DFT results

crystal	symmetry	case	functional	remark	result
benzotriazole adsorbed on bare monoclinic HfO2(-111)	-	coverage 0.76 per nm², intact	rev-vdW-DF2//r2SCAN+rVV10	at best metastable, as a reacted form is lower in r2SCAN+rVV10	ΔE_ads (negative means binding) -1.56 eV
Mo(110), with half a layer of O in threefold hollows (2×1), then modified (added Cl: 3.6 per nm²)	-	recoil ejection of Cl from the surface, PKA: outermost Cl with 3 Cl–Mo bonds to the surface, E_PKA = 4.289 eV, direction: outward normal, cell: 1.12 nm², temperature: 0 K, one trajectory	r2SCAN molecular dynamics	-	normal component of the Cl kinetic energy after 10.69 fs 3.61 eV; normal component of the Cl kinetic energy after 23.83 fs 2.47 eV; normal component of the Cl kinetic energy after 40.06 fs 1.54 eV; normal component of the Cl kinetic energy after 58.06 fs 1.00 eV; normal component of the Cl kinetic energy after 82.06 fs 0.71 eV
third transition state, F⁻(aq) cleavage of W-O in WO2(OH)-OWO2OH (cluster model of WO3)	-	4 further explicit waters, etchant at 1 mol/L, a path on which the metal first binds the new group; at this point: W-O breaks	ωB97M-V/SMD//B3LYP-D4	-	Wiberg bond order (WBO) of the tungsten–oxygen bond to the leaving group 0.03; IAO partial charge of the central W 2.13 e; partial charge on the leaving oxygen from intrinsic atomic orbital analysis -0.85 e
rutile MgF2	P42/mnm, #136	Mn atom occupying a Mg lattice site (Mn_Mg)	HSE06	this method missed its lab check on levels	PL FWHM (300 K, electron capture, initial charge +1) 1.05 eV
Mn_Si at the coincidence-site interface between C54 TiSi2(001) and WC-structure TaN(0001) terminated by Ta	-	a single solute atom per 1.38 nm², 7:19 in-plane cell ratio, misoriented by 4.2°, TaN strained -1.2%/-1.8%, shortest axis taken as a and longest as c	r²SCAN	this method missed its lab check; an idealized interface, with no sites tried inside the TaN; may depend strongly on the coverage; the host has moments that may be an artifact; the conductor would break within itself first	change in ideal work of separation per segregant atom, Rice-Wang thermodynamic model, segregant on the TaN fracture surface (negative if embrittling) 0.60 eV; solute-induced change in the work of separation per unit area, with the solute left on the TaN fracture surface 0.07 J/m2
single layer of WSe2	-	one impact of a neutral 25 eV Ar atom, normal impact, line of incidence missing the top Se by 0.51 Å and the W 1.7 Å below the top by 1.48 Å, substrate at 0 K, z measured downward from the highest host atom, z < 0 above	r2SCAN molecular dynamics	one trajectory, not a mean	slab KE at t = 1.2 fs 0.00 eV; slab KE at t = 7.1 fs 0.00 eV; slab KE at t = 13 fs 0.00 eV; slab KE at t = 19.3 fs 0.18 eV; slab KE at t = 27.1 fs 4.74 eV; slab KE at t = 28.8 fs 7.03 eV
anatase TiO2(001) with a terminal hydroxyl coverage of 4.7 OH/nm²	-	reaction O-H* + O-Ti(OMe)3* → (O)2Ti(OMe)2* + MeOH (later ligand exchange; following O-H* + Ti(OMe)4 → O-Ti(OMe)3* + MeOH; the grafted Ti is bonded to one O and one OH of the surface), 1.28 nm² supercell	RPBE//r2SCAN+rVV10	not checked against measurements	reaction energy including product desorption, at the best site found -0.45 eV
C	Fd-3m	Ge on C's site next to interstitial C, charge -1, spin 1/2, about Cs symmetry, nucleus: C with 3 C at 1.33 to 1.44 Å and 1 Ge at 2.08 Å, part of the defect, 1.33 Å from the atom with the most spin	r2SCAN on HSE06 geometries	-	Voronoi atomic spin population ρ -0.004 electrons
amorphous phase of In-Ga-Zn-O with 5:1:6 cation stoichiometry	-	O atom (bonded to 1 In and 3 Zn; 3.38 Å from the defect) at an O vacancy (charge +2; the missing O was bonded to 1 In and 2 Zn; nearest metals In at 2.2 Å, Zn at 2.7 Å, Zn at 2.8 Å, Zn at 2.8 Å and Zn at 3.0 Å)	r²SCAN	such values missed their lab check; a learned potential made the glass; includes a lasting rearrangement of the glass	oxygen-17 quadrupolar coupling C_Q 2.02 MHz; asymmetry ηQ of the quadrupole coupling tensor 0.74
ZrSiO4	I41/amd	Al on Si's site next to a vacancy of O, charge 0, spin 1/2, about Cs symmetry, nucleus: Zr with 7 O at 2.07 to 2.25 Å, 3.69 Å from the atom with the most spin	HSE06	the isotropic part is numerically unsure by about 3 MHz; the isotropic part lacks core polarization	⁹¹Zr Fermi contact term A_iso -39.1 MHz
O vacancy close to the Ge(001)/SiO2 interface	-	0.4 Å on the Ge side of interface 2, site bonded to 2 Ge atoms	TASK	one site in one model; shallow levels aren't counted	stable defect charge state q from VBM to CBM of Ge 0.00 e
hexagonal La2O3	-	Y–Al complex (Y_La–Al_La), charge +1, spin 1/2, about C1 symmetry, nucleus: La with 7 O at 2.34 to 2.84 Å, 4.62 Å from the atom with the most spin	PBEsol on HSE06 geometries	a lower, rearranged state exists	Voronoi atomic spin population ρ 0.006 electrons
monoclinic ZrO2	P21/c	C on O's site next to N on O's site, charge +2, spin 1/2, on the O site with 3 Zr at a mean 2.09 Å and the O site with 3 Zr at a mean 2.09 Å, about C1 symmetry, nucleus: O with 4 Zr at 2.09 to 2.32 Å, 4.09 Å from the atom with the most spin	r2SCAN on HSE06 geometries	-	¹⁷O CQ 0.73 MHz; Voronoi atomic spin population ρ 0.021 electrons
iodine-doped c-ZnS (F-43m) (I on 6.25% of S sites, 1.6×10²¹ I atoms per cm³)	-	periodically repeated neutral dopants, lattice constants fixed at the undoped r2SCAN values, no SOC	HSE06 on r2SCAN geometries	not checked against measurements	free electrons per dopant 1; calculated host bandgap before doping 3.355 eV
bare (111) slab of bixbyite-phase In2O3	-	C atom (bonded to 3 H and N; one of 4 alike) of intact adsorbed SiMe2(NMe2)2, surface concentration Γ = 0.56 nm⁻²	r2SCAN on r2SCAN+rVV10 geometries	-	ground-state Bader charge of C 0.23 e; atoms-in-molecules (AIM) charge on C with the core vacancy present and its charge counted -0.81 e; adsorbate Bader electron gain in the core-hole state (overstates charge transfer) 0.14; max–min spread in initial-state C 1s chemical shifts among like atoms 0.39 eV
vacancy on the Ga site near the interface of Al2O3 and As-terminated In0.5Ga0.5As (001)	-	site 5.4 Å inside In0.5Ga0.5As from interface 1, where the upper (001) face of In0.5Ga0.5As, terminated by As, meets Al2O3, with 4 As nearest neighbours	r²SCAN	one site in one model; one charge is only metastable; the same calculation in HSE06 missed its lab check	energy of the -2/-3 transition level relative to the valence-band edge of In0.5Ga0.5As 0.35 eV
indium gallium zinc oxide InGaZnO4	P2/m, #10	vacancy–W complex (Vac_In–W_In), Ga and Zn ordered in rows, charge -1, spin 1/2, on the In site with 6 O at a mean 2.19 Å and the In site with 6 O at a mean 2.19 Å, about C1 symmetry, nucleus: In with 6 O at 2.15 to 2.25 Å, 3.35 Å from the atom with the most spin	HSE06	sensitive to the k-mesh; the isotropic part lacks core polarization	smallest-magnitude principal value of the ¹¹⁵In hyperfine tensor 374 MHz; principal ¹¹⁵In hyperfine coupling constant of intermediate magnitude 376 MHz; principal ¹¹⁵In hyperfine coupling constant of largest magnitude 388 MHz
intermetallic RhAl	Pm-3m, #221	solute V atoms, chemical potentials bounded by the elemental phases or spontaneous vacancy formation, competing compounds not considered	optB86b-vdW on r2SCAN geometries	the same calculation in r2SCAN missed its lab check; this route is in doubt	equilibrium Ea for Rh-vacancy-assisted diffusion from the ground-state site, Rh-rich 7.18 eV; Q (V_Rh mechanism, equilibrium, Al-rich, from the most stable site) 3.31 eV
uncoated rutile-phase SnO2(110)	-	ordered monolayer of the alcohol C18H38O (R-OH → RO* + H*, R = octadecyl, H* on a surface anion), 4.66 × 10¹⁴ molecules/cm², 2 per cell	optB88-vdW on rev-vdW-DF2 geometries	not checked against measurements; sensitive to the slab's thickness; protons moved, so the layer isn't quite the equation's product	energy of reaction per attached molecule starting from the unfunctionalised substrate and the gas (negative if downhill) -3.53 eV
amorphous In-Ga-Zn oxide (In:Ga:Zn = 2:1:3)	-	O atom (neighbours Zn at 1.91 Å (which has 4 O), Ga at 1.91 Å (4 O), Zn at 1.96 Å (4 O), In at 2.26 Å (6 O); 2.78 Å from the defect) at an O vacancy (charge 0; the missing O was bonded to 2 In and 1 Zn; nearest metals In at 2.0 Å, Zn at 2.3 Å, In at 2.6 Å, Zn at 2.6 Å and In at 3.0 Å)	HSE06 ΔSCF on r2SCAN geometries	not checked against measurements; a learned potential made the glass; it may ionize in a larger cell	O 1s core-level binding energy shift relative to the O average in the defect-free film 0.60 eV
amorphous oxide of Ga and Zn in the atomic ratio 1:5	-	Zn atom (bonded to 4 O; 2.46 Å from the defect) at interstitial H (charge +1; as a hydroxyl; nearest metals Zn at 2.5 Å, Ga at 2.5 Å, Zn at 2.5 Å, Zn at 2.6 Å and Zn at 2.7 Å)	LAK on r2SCAN geometries	such values missed their lab check; a learned potential made the glass	⁶⁷Zn NQCC (C_Q) 25.1 MHz
CH3O on MeCp-covered Ir(111) (MeCp coverage 1.9 nm⁻²)	-	supercell area of 1.61 nm²	rev-vdW-DF2	-	Bader charge on the adsorbate (net) -0.47 e; adsorption-induced work function change -0.01 eV; highest adsorbate normal-mode frequency (harmonic approximation) 2905 1/cm
alpha-cristobalite SiO2 (101) surface carrying 4.9 × 10¹⁴ single silanols/cm²	-	band of the O-C stretch of CH3 bonded to O (the 3rd highest in wavenumber of 3 such; one mode per cell) at the reacting site after the step O-H* + Hf(OMe)4 → O-Hf(OMe)3* + MeOH, 1.6 nm² surface cell	GGA-PBEsol	such values missed their lab check in r2SCAN+rVV10; the product may have lower forms	ν̃_harm 1066 1/cm
intermediate formed en route from ZrF4 and SiHCl3 to Zr(SiCl3)F3 and HF in the gas phase	-	total spin 0, its only reacting bonds being the reactant-side Zr-F and the product-side H-F	ωB97X-D3(BJ)	-	hydrogen–fluorine distance for the bond that the reaction forms 0.97 Å; Mayer bond order (MBO) of the H–F bond created during the reaction 0.81
excess Mg atom in non-crystalline W4N	-	inserted into the largest voids, then relaxed, average over sites	RPBE on r2SCAN geometries	the same calculation in r2SCAN missed its lab check; a learned potential made the glass; other atoms move most in some hops; the glass settled further at some sites; single hops understate the barrier to diffusion	min Em (single hop) 1.16 eV; solution energy at the transition state of the lowest-barrier hop (bulk Mg reference) 2.51 eV
NiSi	Pnma	free-standing 1.28 nm thick (100) film, 20 atomic layers, both faces Si-terminated and cut 0.87 Å above the next Ni layer, with 5.4 H atoms/nm² adsorbed in an ordered layer on the top face, 300 K, current along [001]	RPBE on rescaled r2SCAN geometries	not checked against measurements	conductance per unit width in the ballistic limit 4.23 G₀/nm; ballistic conductance per unit area 0.252 ×10¹⁵ S/m²; ballistic conductance per area normalized to the bulk value 0.515; conductivity relative to bulk at the same constant relaxation time 0.312; ballistic conductance normalised by that of the bare film for the same transport direction 0.690
amorphous phase of In-Ga-Zn-O with 1:4:1 cation stoichiometry	-	In atom (bonded to 6 O; 3.57 Å from the defect) at an O vacancy holding one H (charge -1; as H on metal; the missing O was bonded to 2 Ga; nearest metals Ga at 1.9 Å, Ga at 2.3 Å, Zn at 2.6 Å, Ga at 2.9 Å and Zn at 3.0 Å)	r²SCAN	such values missed their lab check, which had only other elements; a learned potential made the glass; metals trap two of the electrons, and in HSE06 such forms are almost never as stable as charge +1; the sign means little, as η is near 1	nuclear quadrupole interaction constant C_Q(¹¹⁵In) 104 MHz; asymmetry ηQ of the quadrupole coupling tensor 0.96
non-crystalline Ga2O3	-	Ga atom (bonded to 4 O; 3.93 Å from the defect) at an O vacancy with one H 2.6 Å away (charge -1; as H on metal; the missing O was bonded to 4 Ga; the metals nearest to the vacant site are Ga at 1.5 Å, Ga at 1.8 Å, Ga at 2.3 Å, Ga at 2.3 Å and Ga at 3.3 Å)	r²SCAN	such values missed their lab check; a learned potential made the glass; metals trap two of the electrons; the sign means little, as η is near 1	gallium-71 quadrupolar coupling C_Q -17.6 MHz; asymmetry ηQ of the quadrupole coupling tensor 0.91
reaction WOF4(g) + 2 NH3(g) → W(s) + N2(g) + H2O(g) + 4 HF(g)	-	-	RPBE//rev-vdW-DF2	this method missed its lab check, putting depositions too far uphill	reaction energy (electronic) 3.69 eV; Gibbs free energy change at 200 °C for gaseous reactants and products each at 1 bar 1.57 eV; Gibbs free energy change at 300 °C for gaseous reactants and products each at 1 bar 1.16 eV; Gibbs free energy change at 400 °C for gaseous reactants and products each at 1 bar 0.76 eV
unpassivated InP(110) surface	-	etch step *InCl + Cl2(g) → *InCl-Cl + Cl (on 1 P), where Cl is shared with In (Cl2 splitting its Cl-Cl bond; once the site has reacted with 1 Cl2), 1.47 nm² supercell	RPBE//r2SCAN+rVV10	not checked against measurements; a barrierless path may exist; a higher saddle may lie on the way; a lower path may exist; the saddle covers only a later part of the step	Ea from the initial state of the path 0.66 eV; energy of the transition state relative to the isolated reactants -1.49 eV
the reaction CH3NC(CH3)NC* → CH2NC(CH3)NC* + H* on Co(0001)	-	-	r2SCAN+rVV10//rev-vdW-DF2	the same calculation in rev-vdW-DF2 missed its lab check	transition-state energy relative to the adsorbed reactant 0.78 eV
O vacancy with added F near the amorphous ZrO2/amorphous Al2O3 interface	-	0.1 Å deep in a-Al2O3, measured from interface 1	HSE06	one site in one model; not checked against measurements	dissociation energy for release of a free F atom, defect charge q = -1 in both initial and final states 6.23 eV; F binding energy with EF at the conduction band edge of a-ZrO2 (free-atom reference, positive = bound) 6.23 eV